## MnBaP [P4/nmm]
SevenNet-l3i5 (machine-learned potential) results
remark: doubtful: it relaxed to a cell whose proportions differ from the given one's by over 8%
energy of formation: -0.66 eV per atom

## Hf5NbRu4 [P4/mmm]
optB88-vdW results
remark: doubtful: it includes the strain energy of another functional's geometry
energy of formation: -0.67 eV per atom

## TiCu9 [C2/m]
PBEsol results
energy of formation: -0.03 eV per atom

## FrICl2 [R-3m]
PET-MAD-S 1.6+D3(BJ) (machine-learned potential) results
energy of formation: -1.51 eV per atom

## Al3Cr2 [P4_132]
rev-vdW-DF2 results
remark: doubtful: it includes the strain energy of another functional's geometry
energy of formation: -0.11 eV per atom
experiment: Cr0.4Al0.6 (alloy): formation enthalpy -3.6 kcal/mol

## La2PSe [C2/c]
PET-OMAD-S (machine-learned potential) results
energy of formation: -1.73 eV per atom

## B5PAs2Sb2 [Imm2]
PBEsol results
energy of formation: 0.13 eV per atom

## Sc6SbSe5 [C2/m]
PBEsol results
energy of formation: -1.56 eV per atom

## Hf8Ti [P6/mmm]
r2SCAN+rVV10 results
energy of formation: 0.07 eV per atom

## NbZr2Hf2N5 [Imm2]
PET-OMAD-S (machine-learned potential) results
energy of formation: -1.80 eV per atom

## V2NiSe4 [C2/m]
PBEsol results
energy of formation: -0.66 eV per atom

## RuNb2Zr2 [R3m]
PBEsol results
energy of formation: -0.15 eV per atom

## TiAgScSeS3 [C2/m]
TM results
remark: doubtful: it includes the strain energy of another functional's geometry
energy of formation: -1.25 eV per atom

## Al6ZnMgEu2 [C222]
r²SCAN results
energy of formation: -0.32 eV per atom

## Nb2TaHfS8 [C2/m], ultrathin sheet, 1-layer
rVV10 results
energy of formation: -1.17 eV per atom

## gamma-H4NBr [P4/nmm]
mBEEF results
remark: doubtful: it includes the strain energy of another functional's geometry
energy of formation: -0.55 eV per atom
experiment: H4NBr (solid, Pm-3m): formation enthalpy -270.8 kJ/mol (298 K)

## CdZnCu4Ge2S2Se6 [Cm]
r²SCAN results
energy of formation: -0.45 eV per atom

## Cu2Au4Sr3 [C2/m]
optB88-vdW results
remark: doubtful: it includes the strain energy of another functional's geometry
energy of formation: -0.65 eV per atom

## Ti3MgO6 [R-3]
r²SCAN results
energy of formation: -3.14 eV per atom

## Pb2SrF6 [Immm]
HSE06 results
energy of formation: -2.96 eV per atom

## Mo3Nb2Hf3C4 [P3m1]
r2SCAN+SOC results
energy of formation: -0.26 eV per atom

## orthorhombic FeS2
r²SCAN results
energy of formation: -0.54 eV per atom
experiment: formation enthalpy -0.5852 eV/atom (marcasite, 298 K)

## Li2Cs2SiO4 [P-1]
PBEsol results
energy of formation: -2.27 eV per atom

## W4Ti3 [Fmm2]
r2SCAN+rVV10 results
energy of formation: 0.02 eV per atom